First-principles data

crystal; theory; remark; log10(kd/s⁻¹) for desorption at 200 °C; log10(kd/s⁻¹) for desorption at 300 °C; log10(kd/s⁻¹) for desorption at 400 °C
adsorbed CH₃C(CH₃)C(CH₃)CH₃ on Al/Ru-terminated RuAl(110); detailed balance with unit sticking on r²SCAN+rVV10//rev-vdW-DF2; "the same calculation in rev-vdW-DF2 missed its lab check on binding energies; the slab's lower magnetic state isn't used"; 4.7; 7.1; 8.9